Computed values

Calculations on Hg₂FrF₇ [Cmmm] with r2SCAN+rVV10 yield a monolayer thickness between outermost atomic centers of 4.76 Å, a basal spacing of the crystal of 6.51 Å and a shortest interlayer contact distance d_min of 2.54 Å.